crystal  symmetry  system  functional  Na vacancy migration barrier along the lowest-energy path (machine-learning potential) [eV]
tetrasodium silicate  #2  ion: Na, by: vacancy, directions: 1  a learned potential (on structures that it relaxed and DFT didn't)  0.46